Calculated properties

* Zn6CaGe2 [No. 123]: HSE06 calculated bandgap 0.00 eV
* C15 Co2Nb: PBEsol+DMFT highest long-lived on-site d-electron moment in the paramagnetic (PM) phase 0.250 μB, largest instantaneous d-shell moment m_inst 1.755 μB
* Cu2AuSiS4 [No. 121], (100) facet, 8.0 Å thick: r²SCAN+SOC calculated bandgap 0.00 eV
* Cr3Si-type PtNb3: r2SCAN electronic density of states near the Fermi level (within about 0.4 eV) 1.062 states/eV per atom